Relaxed structures from a DFT study of interstitial O near the interface of HfO2/SiO2 on Si(110)

They can include metastable forms and reference structures, such as a clean host or a free molecule. Learned potentials proposed many of the starting structures, and made any amorphous part.

A periodic cell (H4Hf34O131Si122, charge -2), relaxed in HSE06:
291
Lattice="10.8885 0 0 0 11.549 0 -0.6497 0.8591 35.8661" pbc="T T T"
Si 2.375 5.873 0.155
Si 2.579 9.889 0.192
Si 8.018 6.022 0.3
Si 1.176 7.943 0.289
Si 6.703 7.989 0.286
Si 6.768 3.982 0.393
Si 7.888 10.056 0.361
Si 8.109 2.063 0.539
Si 2.58 2.154 0.477
Si 1.099 3.958 0.546
Si 1.244 0.228 0.56
Si 6.495 0.405 0.561
Si 3.914 5.971 2.079
Si 5.295 7.916 2.198
Si 3.878 9.81 2.213
Si 5.349 4.081 2.303
Si 9.347 5.996 2.285
Si 10.737 7.934 2.278
Si 9.334 9.864 2.279
Si 5.172 0.214 2.428
Si 9.454 2.1 2.431
Si 3.926 2.19 2.391
Si 10.787 0.17 2.465
Si 10.697 4.066 2.458
Si 2.594 5.99 4.117
Si 6.666 4.076 4.244
Si 8.014 6.002 4.217
Si 1.192 7.896 4.211
Si 6.616 7.895 4.17
Si 2.574 9.796 4.2
Si 7.997 9.809 4.219
Si 1.253 0.185 4.324
Si 6.642 0.187 4.256
Si 7.991 2.12 4.263
Si 2.543 2.162 4.282
Si 1.209 4.093 4.316
Si 5.293 4.06 6.149
Si 3.918 5.975 6.097
Si 9.362 5.986 6.145
Si 5.286 7.887 6.106
Si 3.94 9.808 6.131
Si 5.285 0.195 6.161
Si 10.724 0.188 6.173
Si 3.94 2.133 6.165
Si 9.37 2.125 6.184
Si 10.725 4.065 6.227
Si 10.746 7.891 6.154
Si 9.361 9.805 6.153
Si 7.995 5.975 8.049
Si 6.614 7.879 8.038
Si 1.231 11.731 8.04
Si 6.636 0.193 8.077
Si 2.58 2.12 8.081
Si 8.007 2.119 8.113
Si 1.214 4.039 8.144
Si 6.643 4.042 8.074
Si 2.585 5.954 8.07
Si 1.234 7.893 8.067
Si 2.591 9.812 8.071
Si 7.981 9.799 8.075
Si 9.424 5.981 9.907
Si 10.708 11.71 9.881
Si 3.897 2.119 10.03
Si 9.412 2.104 10.019
Si 5.314 4.009 10.015
Si 3.921 5.914 10.034
Si -0.129 7.905 9.976
Si 5.253 7.87 9.957
Si 3.915 9.809 10.039
Si 9.356 9.8 9.987
Si 5.274 11.735 9.989
Si -0.155 4.055 10.074
Si 6.865 3.995 11.809
Si 8.091 5.974 11.791
Si 6.709 7.856 11.782
Si 1.133 11.702 11.765
Si 2.369 2.146 11.853
Si 1.252 7.848 11.884
Si 6.674 11.744 11.863
Si 8.118 2.027 11.984
Si 2.55 5.918 11.985
Si 2.539 9.82 11.985
Si 8.042 9.798 11.953
Si 1.031 4.048 12.129
Si 5.375 4.079 13.527
Si 5.161 0.418 13.618
Si 3.841 2.324 13.594
Si 5.4 7.976 13.689
Si -0.113 11.664 13.717
Si 4.077 5.983 13.795
Si 9.281 5.959 13.791
Si -0.071 7.74 13.793
Si 4.123 9.897 13.768
Si 9.495 9.642 13.864
Si 9.24 1.849 14.111
Si 10.435 3.954 14.145
O 1.25 11.807 14.676
H 5.882 0.695 14.86
H 8.287 6.173 14.876
O 6.382 8.273 14.959
O 3.293 2.77 15.108
O 5.629 3.938 15.187
O 0.83 7.734 15.188
O 3.511 5.452 15.272
O 8.762 9.252 15.286
O 8.278 1.415 15.386
O 3.895 9.666 15.382
O 0.221 4.193 15.641
Si 4.107 4.013 15.853
Si 7.282 9.172 15.963
O 6.875 10.745 16.051
O 0.45 10.081 16.349
Si 1.268 11.47 16.253
Si 7.66 0.511 16.624
Si 0.932 8.554 16.577
Si 3.465 9.839 16.919
O 2.71 11.276 16.931
O 0.526 1.086 17.011
Si -0.187 4.441 17.186
O 2.439 8.601 17.151
O 9.336 5.309 17.312
O 4.041 3.898 17.425
O 7.17 8.468 17.379
O 6.581 1.363 17.488
O 8.816 11.551 17.623
O -0.028 7.974 17.697
O 10.383 3.083 17.983
O 0.982 5.209 17.98
O 4.543 9.842 18.108
Si 0.473 1.88 18.402
O 7.026 5.865 18.631
Si 8.613 5.718 18.685
O 1.92 2.297 18.996
Si 6.559 1.768 19.071
O 8.978 7.289 19.117
Hf 6.843 7.887 19.244
O 7.308 3.154 19.28
Si 10.474 7.948 19.254
Hf 3.654 3.708 19.375
Hf 9.118 11.056 19.522
O -0.106 0.958 19.625
Si 1.196 5.456 19.596
O 5.032 2.004 19.66
O 4.823 7.866 19.733
Si 4.267 9.424 19.691
O 2.775 5.484 19.795
O 7.728 9.566 19.928
O 7.285 0.588 19.953
O 0.542 6.894 19.994
O 10.391 9.391 19.962
O 8.985 4.958 20.054
O 2.756 9.67 20.111
O 0.531 4.275 20.457
O 5.013 4.767 20.505
Hf 6.991 4.515 20.713
O 5.272 10.15 20.721
O 6.718 6.673 21.049
Hf 1.607 1.428 21.071
O 3.036 2.9 21.142
O 9.039 11.231 21.532
Hf 4.534 6.568 21.638
O 3.178 11.935 21.578
Hf 6.935 10.742 21.682
Hf 4.664 1.907 21.812
Hf 10.097 4.709 21.927
O 6.423 2.995 22.002
O 3.072 7.838 22.023
O 0.708 11.155 21.99
O 9.496 7.456 22.083
Hf 2.463 9.929 22.122
Hf 10.016 9.422 22.32
O 8.063 5.002 22.493
O 9.524 2.923 22.678
O 7.771 9.225 22.711
O 5.704 11.994 22.709
O 1.065 2.061 22.857
O 0.577 5.559 22.928
Hf 7.714 7.122 22.858
O 0.953 8.718 22.95
O 3.594 5.485 23.065
O 5.622 7.503 23.142
Hf 10.146 0.868 23.269
Hf 1.876 6.921 23.531
O 3.736 10.025 23.631
O 4.046 2.453 23.696
Hf 7.641 3.006 23.714
O 8.232 1.03 23.752
O 9.771 10.515 23.943
O 6.099 4.592 24.391
Hf 4.789 8.669 24.635
Hf 4.165 4.274 24.727
O 8.361 6.647 24.719
O 6.174 10.365 24.726
Hf 5.027 0.616 24.774
Hf 1.824 2.201 24.802
O 3.242 7.406 24.967
O 0.084 1.161 25.074
O 2.041 4.262 25.091
O 2.99 0.651 25.204
O 6.52 1.912 25.246
O 0.662 6.831 25.329
O 8.374 3.818 25.432
Hf 8.105 10.58 25.447
O 9.319 9.087 25.899
Hf 7.108 5.474 25.991
O 5.901 7.123 25.974
Hf 9.759 7.276 26.118
O 4.034 2.821 26.347
O 3.967 5.365 26.515
O 8.778 12.129 26.503
O 4.418 9.181 26.625
Hf 1.816 5.669 26.651
O 4.949 11.759 26.749
O 1.462 2.073 26.84
Hf 7.817 2.421 26.875
O 7.239 10.124 27.211
Hf -0.177 0.672 27.29
O 6.405 4.087 27.26
O 1.609 10.837 27.284
Hf 3.1 0.759 27.355
O 8.483 6.224 27.371
Hf 4.439 7.233 27.38
O 0.069 5.07 27.511
O 9.751 2.596 27.632
O 2.398 7.444 27.638
O -0.283 7.661 27.995
Hf 5.502 10.178 27.961
Hf 4.42 3.855 28.109
O 2.399 4.391 28.207
Hf 1.138 9.06 28.23
O 6.728 1.848 28.488
Hf 0.71 3.234 28.463
O -0.506 10.402 28.573
O 3.429 2.108 28.843
O 4.835 5.852 28.901
O 5.324 8.361 28.879
O 0.595 1.355 29.014
Hf 9.699 5.919 28.995
O 4.01 11.225 29.074
O 8.479 11.833 29.453
O 8.199 4.871 29.827
Si 7.334 1.322 29.876
Si 9.527 10.724 29.91
O 0.088 4.423 30.099
O 1.716 9.006 30.06
Hf 4.253 1.117 30.45
O 4.912 3.219 30.372
Hf 5.268 7.068 30.51
O 8.661 9.494 30.451
O 9.666 7.105 30.586
O 8.094 2.432 30.75
O 6.135 12.164 30.697
O 7.077 7.492 31.125
O -0.411 11.316 31.081
Si 8.077 3.989 31.159
Si 8.566 8.082 31.221
O 3.979 8.325 31.285
Si 2.411 8.551 31.445
O 0.33 2.374 31.7
Si -0.006 3.956 31.668
Si 5.165 4.089 31.721
O 4.583 5.563 31.668
O 1.725 7.164 31.935
O 6.754 4.241 32.044
O 9.364 4.229 32.145
O 3.351 11.946 32.097
Si -0.184 0.911 32.175
O 1.069 4.73 32.608
O 2.116 9.635 32.605
O 8.886 8.413 32.788
O 4.472 3.144 32.877
O 9.297 1.108 32.965
Si 1.246 6.252 33.145
Si 2.372 11.147 33.091
O 0.949 11.91 33.185
O -0.218 6.677 33.673
Si 9.538 7.732 34.065
Si 8.944 1.161 34.515
Si 4.359 3.1 34.472
O 2.229 6.425 34.459
O 2.818 10.986 34.682
O 8.125 2.502 34.943
O 8.415 6.926 34.913
O 8.145 11.349 34.92
O 2.814 3.099 34.957
O 5.091 4.446 35.035
H 5.153 8.819 34.963
O 10.235 8.87 34.999
O 5.029 1.735 35.063
O -0.56 1.257 35.305
H -0.505 4.638 35.285

A periodic cell (H4Hf34O131Si122, charge -1, net moment 1 μB), relaxed in HSE06:
291
Lattice="10.8885 0 0 0 11.549 0 -0.6497 0.8591 35.8661" pbc="T T T"
Si 2.354 5.761 0.137
Si 7.978 5.951 0.199
Si 2.505 9.79 0.243
Si 6.72 3.897 0.298
Si 1.134 7.833 0.27
Si 6.646 7.913 0.264
Si 7.831 9.97 0.366
Si 6.432 0.329 0.506
Si 8.062 1.976 0.487
Si 2.526 2.058 0.497
Si 1.178 0.143 0.568
Si 1.052 3.866 0.553
Si 3.877 5.898 2.066
Si 9.29 5.93 2.226
Si 5.254 7.843 2.187
Si 3.838 9.744 2.228
Si 5.331 4.015 2.252
Si 10.689 7.857 2.253
Si 9.279 9.793 2.282
Si 5.135 0.15 2.4
Si 9.387 2.046 2.406
Si 3.897 2.133 2.385
Si 10.715 0.111 2.458
Si 10.647 4.003 2.454
Si 2.56 5.938 4.101
Si 6.602 0.141 4.235
Si 6.627 4.032 4.211
Si 7.979 5.951 4.181
Si 1.149 7.846 4.19
Si 6.576 7.847 4.156
Si 2.53 9.746 4.201
Si 7.956 9.758 4.22
Si 1.21 0.146 4.303
Si 2.509 2.116 4.269
Si 7.949 2.072 4.251
Si 1.168 4.05 4.308
Si 5.251 0.164 6.145
Si 5.263 4.03 6.124
Si 3.88 5.946 6.084
Si 9.329 5.96 6.118
Si 5.251 7.853 6.096
Si 10.715 7.859 6.14
Si 3.901 9.784 6.131
Si 9.33 9.778 6.144
Si 10.695 0.159 6.161
Si 3.904 2.108 6.156
Si 9.336 2.099 6.172
Si 10.694 4.034 6.22
Si 7.973 5.961 8.034
Si 6.586 7.871 8.024
Si 1.201 11.728 8.031
Si 2.553 2.11 8.075
Si 7.983 2.104 8.106
Si 1.183 4.035 8.14
Si 6.617 4.034 8.05
Si 2.558 5.943 8.061
Si 1.205 7.886 8.056
Si 2.564 9.8 8.078
Si 7.958 9.783 8.066
Si 6.609 11.731 8.063
Si 9.4 5.999 9.902
Si 10.685 11.709 9.874
Si 3.879 2.13 10.022
Si 9.385 2.117 10.022
Si 5.297 4.02 9.997
Si 3.896 5.928 10.023
Si -0.14 7.91 9.977
Si 5.233 7.876 9.951
Si 9.331 9.808 9.981
Si 5.256 11.737 9.979
Si -0.174 4.059 10.077
Si 3.889 9.82 10.05
Si 2.348 2.16 11.834
Si 6.855 4.036 11.782
Si 8.091 6.011 11.801
Si 6.691 7.894 11.773
Si 1.105 11.726 11.763
Si 1.233 7.88 11.898
Si 6.661 11.77 11.853
Si 8.1 2.053 11.992
Si 2.536 5.936 11.981
Si 2.532 9.841 12.015
Si 8.046 9.82 11.961
Si 1.011 4.076 12.134
Si 5.365 4.108 13.494
Si 5.16 0.463 13.609
Si 3.815 2.366 13.575
Si 5.406 8.021 13.695
Si -0.127 11.737 13.723
Si 4.062 6.035 13.787
Si 9.279 6.017 13.807
Si -0.047 7.786 13.839
Si 4.117 9.951 13.82
Si 9.511 9.7 13.879
Si 9.203 1.913 14.134
Si 10.429 4.002 14.152
O 1.244 0.377 14.655
H 5.872 0.802 14.844
H 8.271 6.206 14.883
O 6.42 8.354 14.922
O 3.292 2.811 15.089
O 5.628 3.983 15.143
O 3.507 5.486 15.25
O 0.886 7.797 15.21
O 8.774 9.34 15.297
O 8.239 1.511 15.408
O 3.985 9.734 15.443
O 0.236 4.258 15.626
Si 4.115 4.051 15.834
Si 7.285 9.266 15.956
O 6.869 10.838 16.035
Si 1.289 11.566 16.231
O 0.506 10.156 16.294
Si 0.993 8.644 16.595
Si 7.639 0.595 16.66
O 2.745 11.4 16.88
O 0.519 1.146 17.009
Si 3.517 9.976 16.974
Si -0.172 4.525 17.175
O 2.49 8.733 17.197
O 9.354 5.4 17.28
O 4.077 3.947 17.397
O 7.161 8.557 17.359
O 6.57 1.415 17.563
O 8.822 11.627 17.612
O 0.021 8.087 17.709
O 10.411 3.164 17.964
O 0.99 5.31 17.954
O 4.574 10.069 18.179
Si 0.503 1.962 18.392
O 7.072 5.971 18.628
Si 8.658 5.811 18.673
O 1.962 2.364 18.958
Si 6.56 1.864 19.149
O 9.03 7.383 19.11
O 7.306 3.26 19.291
Hf 6.909 8.02 19.252
Si 10.523 8.049 19.273
Hf 3.713 3.817 19.358
Hf 9.128 11.143 19.518
O -0.078 1.062 19.627
Si 1.225 5.544 19.572
O 5.041 2.118 19.745
O 2.81 5.597 19.72
O 4.877 8.107 19.773
Si 4.372 9.696 19.793
O 7.78 9.681 19.912
O 7.348 0.72 20.032
O 9.05 5.015 20.014
O 0.602 6.991 19.992
O 10.451 9.501 19.963
O 2.86 9.959 20.22
O 0.577 4.346 20.424
O 5.047 4.927 20.471
Hf 7.034 4.656 20.699
O 5.383 10.364 20.851
O 6.771 6.828 21.007
Hf 1.631 1.557 21.057
O 3.002 3.068 21.093
Hf 4.578 6.781 21.523
O 9.153 11.34 21.523
O 3.192 0.611 21.801
Hf 10.117 4.591 21.923
Hf 7.051 11.012 21.875
Hf 4.586 2.212 21.967
O 6.404 3.177 22.009
O 0.772 11.311 22.033
O 9.603 7.629 22.056
O 3.168 8.073 22.08
Hf 2.544 10.102 22.237
Hf 10.081 9.554 22.319
O 8.175 5.17 22.39
O 9.341 2.856 22.687
O 7.886 9.366 22.717
O 5.665 0.706 22.76
O 0.986 2.317 22.765
O 3.464 5.636 22.791
Hf 7.843 7.224 22.811
O 0.519 5.595 22.911
O 1.02 8.855 22.991
O 5.697 7.493 23.12
Hf 10.177 0.965 23.213
Hf 1.797 6.999 23.481
O 8.114 0.796 23.603
O 3.861 2.914 23.747
Hf 7.446 2.811 23.77
O 3.793 10.134 23.827
O 9.919 10.639 23.98
O 6.037 4.594 24.355
Hf 4.081 4.89 24.558
Hf 4.885 8.597 24.648
O 6.249 10.275 24.589
O 8.427 6.654 24.657
Hf 4.956 11.933 24.727
Hf 1.881 2.4 24.753
O 3.392 7.139 24.826
O 0.146 1.325 24.981
O 3.029 0.864 25.19
O 6.4 1.773 25.223
O 2.145 4.37 25.246
O 8.289 3.691 25.336
O 0.758 6.843 25.314
Hf 8.163 10.698 25.343
O 9.272 9.12 25.783
Hf 7.215 5.422 25.867
O 5.944 7.051 25.902
Hf 9.828 7.348 26.102
O 8.887 0.752 26.448
O 4.018 5.388 26.632
O 4.603 9.11 26.615
O 4.888 11.57 26.672
O 1.509 2.098 26.863
Hf 1.843 5.745 26.868
Hf 7.656 2.438 27.021
O 4.166 2.545 27.128
O 7.305 10.26 27.095
Hf -0.034 12.099 27.068
O 6.402 4.154 27.24
O 8.582 6.182 27.273
O 1.704 10.849 27.292
Hf 3.208 0.856 27.448
Hf 4.617 7.252 27.462
O 0.259 4.824 27.643
O 2.603 7.526 27.693
O 0.002 7.672 27.765
O 8.948 3.41 28.031
Hf 5.644 10.239 27.986
Hf 4.592 4.024 28.287
Hf 1.236 9.07 28.274
O 2.603 4.509 28.449
O -0.504 10.434 28.413
O 6.673 1.575 28.57
O -0.163 1.543 28.666
Hf 1.087 3.103 28.677
Hf 9.403 5.184 28.868
O 5.076 5.955 28.991
O 5.453 8.45 28.951
O 4.187 11.38 29.089
O 2.606 1.842 29.34
O 8.076 11.309 29.687
Si 9.512 10.584 29.779
Si 7.235 1.106 30.012
O 7.85 4.686 30.113
O 0.044 4.109 30.179
O 1.721 8.947 30.154
O 9.177 9.102 30.222
O 4.76 3.207 30.323
O 9.64 6.594 30.355
Hf 4.056 1.106 30.615
Hf 5.429 7.101 30.599
O 8.222 2.157 30.726
O -0.459 11.331 30.891
O 5.977 0.766 30.961
Si 8.823 7.773 31.036
O 7.233 7.539 31.129
Si 8.011 3.655 31.309
O 3.982 8.198 31.341
Si 2.409 8.382 31.502
Si 5.159 3.945 31.744
O 4.883 5.501 31.727
Si -0.041 3.734 31.753
O 0.377 2.171 31.851
O 1.718 6.974 31.949
O 6.679 3.655 32.233
O 3.228 11.755 32.181
Si -0.253 12.265 32.161
O 9.324 3.956 32.254
O 9.222 8.168 32.586
O 1.04 4.553 32.658
O 4.243 3.058 32.811
O 2.134 9.375 32.753
O 9.223 0.896 32.947
Si 1.259 6.07 33.175
Si 2.271 10.922 33.154
O 0.785 11.55 33.172
O -0.165 6.473 33.832
Si 9.591 7.592 34.001
Si 4.262 2.993 34.42
Si 8.919 1.031 34.499
O 2.272 6.267 34.478
O 2.738 10.893 34.744
O 8.334 6.91 34.784
O 8.103 2.377 34.923
O 4.969 1.639 35.002
O 2.743 2.99 34.974
O 5.029 4.331 34.963
H 5.08 8.771 34.953
O 10.216 8.753 34.967
O 8.135 11.229 34.959
O -0.567 1.176 35.259
H -0.573 4.498 35.32
